## amorphous InGaZnO4 (cooled at 270 K/ps), Zn atom (bonded to 3 O; to 4 O without the defect; 2.53 Å from the defect) at an O vacancy (charge 0; the missing O was bonded to 1 In, 1 Ga and 2 Zn; nearest metals Ga at 1.5 Å, In at 1.9 Å, Zn at 2.2 Å, Zn at 2.5 Å and In at 3.5 Å)
r²SCAN results
remark: not checked against measurements; a learned potential made the glass; with the core hole its sign may differ
initial-state Zn 1s core-level binding energy shift relative to the Zn average in the defect-free film: 0.96 eV
initial-state zinc 1s core-electron binding energy minus that of the same atom without the defect: 0.63 eV